Relaxed structures from a DFT study of Mg on Ga's site next to Mg on Ga's site in Ga2O3 (C2/m); on the Ga site with 6 O at a mean 2.00 Å and the Ga site with 6 O at a mean 2.00 Å

They can include metastable forms, forms that only their symmetry keeps from distorting, and reference structures, such as a clean host or a free molecule. Many lattices were held, and may come from another functional. Learned potentials proposed many of the starting structures, and made any amorphous part.

A supercell with the defect (66 Ga, 2 Mg and 102 O atoms, charge +1, net moment 3 μB), relaxed in HSE06:
170
Lattice="-3.3507 -4.5598 -11.2842 -1.3888 -12.1593 5.641 -10.8679 6.0797 -5.6454" pbc="T T T"
Ga -13.517 1.524 -15.273
O -13.068 -4.566 -13.493
O -13.074 -1.524 -13.499
O -13.053 1.53 -13.499
Ga -10.197 -3.054 -12.937
Ga -10.189 -0.018 -12.936
O -9.195 -4.564 -12.673
O -9.207 -1.537 -12.658
Ga -13.399 -6.09 -12.338
Ga -13.419 -3.044 -12.338
Ga -13.404 0.001 -12.342
O -5.386 -4.569 -11.659
O -11.515 -6.092 -11.648
O -11.535 -3.043 -11.648
O -11.534 -0.003 -11.646
O -13.566 -7.604 -10.92
O -7.449 -6.083 -10.929
O -13.564 -4.576 -10.92
O -7.447 -3.047 -10.932
O -13.579 -1.52 -10.929
Ga -11.671 -7.598 -10.259
Ga -5.548 -3.067 -10.254
Ga -11.687 -10.637 -10.224
Ga -5.555 -6.091 -10.241
Ga -11.682 -4.553 -10.246
Ga -11.7 -1.522 -10.239
Ga -11.711 1.509 -10.232
O -9.781 -7.61 -9.858
O -3.633 -6.072 -9.941
O -9.784 -4.553 -9.944
O -9.789 -1.525 -9.918
O -9.805 1.5 -9.912
Ga -8.775 -9.14 -9.607
Ga -8.787 -6.071 -9.621
Ga -8.79 -3.043 -9.636
Ga -8.802 -0.014 -9.633
O -12.05 -12.155 -9.067
O -12.018 -9.107 -9.076
O -5.872 -7.597 -9.072
O -12.013 -6.089 -9.076
O -5.887 -4.566 -9.099
O -12.041 -3.039 -9.077
O -5.88 -1.53 -9.114
O -12.051 -0.002 -9.077
O -11.996 3.057 -9.09
O -8.312 -9.183 -7.864
O -8.35 -6.019 -7.874
O -8.335 -3.013 -7.864
O -8.294 0.032 -7.867
O -8.363 -12.184 -7.833
Ga -5.429 -10.664 -7.31
Ga -11.644 -9.181 -7.301
Ga -5.421 -7.584 -7.293
Ga -11.637 -6.011 -7.306
Ga -5.422 -4.551 -7.336
Ga -11.561 -3.01 -7.31
Ga -5.458 -1.518 -7.336
Ga -11.576 0.011 -7.309
Ga -11.58 3.042 -7.306
O -10.562 4.553 -7.076
O -4.434 -12.182 -7.007
O -10.607 -10.65 -7.011
O -4.463 -9.132 -6.993
O -4.428 -6.057 -7.025
O -10.601 -4.542 -7.006
O -4.455 -3.023 -7.037
O -10.571 -1.495 -7.028
O -10.581 1.529 -7.033
O -10.684 -7.597 -6.859
Ga -8.688 -13.701 -6.7
Ga -8.669 -10.626 -6.686
Mg -8.588 -7.601 -6.657
Ga -8.673 -4.556 -6.728
Ga -2.567 -3.041 -6.693
Ga -8.663 -1.506 -6.699
Ga -8.686 1.529 -6.698
O -6.765 -13.727 -6.041
O -6.759 -10.755 -6.024
O -12.947 -9.125 -6.001
O -6.687 -7.503 -5.968
O -12.931 -6.069 -5.996
O -6.756 -4.504 -6.043
O -6.777 -1.494 -6.019
O -6.804 1.541 -5.98
O -8.827 -12.181 -5.26
O -8.826 -9.212 -5.253
O -2.722 -4.554 -5.274
O -8.828 -3.023 -5.296
O -2.726 -1.51 -5.278
O -8.838 0.011 -5.29
O -8.844 3.045 -5.298
O -8.791 -6.018 -5.246
Mg -6.882 -9.125 -4.768
Ga -6.91 -12.255 -4.728
Ga -6.897 -5.987 -4.733
Ga -13.12 -7.599 -4.615
Ga -6.945 -3.017 -4.611
Ga -6.966 0.001 -4.578
Ga -6.973 3.041 -4.551
O -11.111 -7.593 -4.514
O -5.021 -15.194 -4.282
O -11.164 -4.551 -4.268
O -5.036 -3.034 -4.278
O -11.154 -1.523 -4.273
O -5.048 0.016 -4.287
O -11.158 1.519 -4.28
O -5.042 -12.141 -4.235
O -5.008 -9.125 -4.176
O -5.037 -6.09 -4.219
Ga -4.039 -13.674 -3.976
Ga -4.011 -10.629 -3.962
Ga -10.17 -9.161 -4.036
Ga -4.022 -7.609 -3.963
Ga -10.142 -6.044 -4.015
Ga -4.052 -4.554 -3.967
Ga -10.157 -3.036 -3.992
Ga -4.069 -1.509 -3.98
Ga -10.175 0 -3.983
Ga -10.185 3.042 -3.986
O -7.253 -4.545 -3.461
O -7.216 -10.698 -3.357
O -7.293 -1.516 -3.437
O -7.314 1.519 -3.425
O -7.237 -7.552 -3.341
O -9.696 -9.108 -2.255
O -3.579 -13.676 -2.202
O -3.558 -10.65 -2.184
O -3.568 -7.586 -2.184
O -9.699 -6.121 -2.24
O -3.573 -4.545 -2.201
O -9.701 -3.056 -2.215
O -3.59 -1.519 -2.214
O -3.589 1.507 -2.209
Ga -6.826 -4.551 -1.687
Ga -6.828 -1.524 -1.664
Ga -6.791 -10.643 -1.496
Ga -6.773 -7.581 -1.49
O -5.835 -12.17 -1.374
O -5.815 -9.119 -1.366
O -5.815 -6.057 -1.365
O -11.947 -4.581 -1.388
O -5.844 -3.039 -1.358
Ga -10.063 -7.609 -1.051
Ga -10.044 -4.571 -1.059
Ga -3.932 -12.161 -1.041
Ga -3.885 -9.112 -1.041
Ga -3.9 -6.062 -1.035
Ga -3.931 -3.034 -1.04
Ga -3.935 -0.01 -1.048
O -2.026 -9.111 -0.356
O -2.03 -6.073 -0.356
O -8.163 -4.573 -0.378
O -2.037 -3.033 -0.363
O -8.183 -7.61 -0.339
O -10.213 -6.081 0.348
O -4.101 -10.634 0.371
O -4.095 -7.601 0.373
O -4.087 -4.556 0.368
Ga -2.206 -10.633 1.055
Ga -2.197 -7.598 1.05
Ga -2.206 -4.56 1.064
O -6.431 -6.096 1.346
O -6.436 -9.119 1.357
Ga -5.439 -10.633 1.67
Ga -5.432 -7.604 1.679
O -2.511 -12.173 2.198
O -2.549 -9.123 2.203
O -2.528 -6.09 2.204
Ga -2.086 -12.166 3.98
Ga -2.059 -9.139 3.961
